Computed values

PBEsol predicts that a Li atom occupying a Ga lattice site (4-fold site) in Sr2Ni4Ga3Sn (space group C222, No. 21) (substitution level 1/9) has a density of states within about 0.4 eV of the Fermi level of 0.615 states/eV per atom. PBEsol predicts that a Cd atom occupying a Ti lattice site in Ti2Ag (space group I4/mmm, No. 139) (Cd doping level: 25%) has a density of states within about 0.4 eV of the Fermi level of 1.024 states/eV per atom. LDA predicts that a neutral vacant Se site (3-fold site) in In5Se8 (space group I-4m2, No. 119) (26-atom simulation cell) has a density of states within about 0.4 eV of the Fermi level of 0.181 states/eV per atom. LDA gives Zr6RuTe2 (space group P31m, No. 157) a density of states within about 0.4 eV of the Fermi level of 0.839 states/eV per atom. HSEsol gives La2RuNi3Si4 (space group P-4m2, No. 115) a density of states within about 0.4 eV of the Fermi level of 0.337 states/eV per atom. r2SCAN predicts that a Br atom occupying a Te lattice site in PdTe2 (palladium ditelluride) (space group P-3m1, No. 164) (substitution level 1/18) has a density of states within about 0.4 eV of the Fermi level of 0.453 states/eV per atom. v2-sregTM predicts that Mg4Zn3 (space group P6/mmm, No. 191) has a density of states within about 0.4 eV of the Fermi level of 0.327 states/eV per atom. r2SCAN+rVV10 gives a Cl atom occupying a N lattice site (next to 2 Hf, 2 Ta and 2 Zr) in HfZr3Ta2N6 (space group Cm, No. 8) (substitution level 1/18) a density of states within about 0.4 eV of the Fermi level of 0.340 states/eV per atom.